DFT results

Task: estimate the r²SCAN+rVV10 result for a free-standing (112) film of 8 cation layers cut from tetragonal (P42/nmc) Hf0.5Zr0.5O2 (indexed on a 3.6 × 3.6 × 5.2 Å cell, Hf and Zr in alternate planes, with 2 H2O taken up on each face per 37 Å² cell) (remark: not checked against measurements; it may have no barrier to the lower form; sensitive to the arrangement of H; only metastable).
Answer: separation of cation layers 7 and 8 (layer 1 at the face with the higher vacuum level) 1.670 Å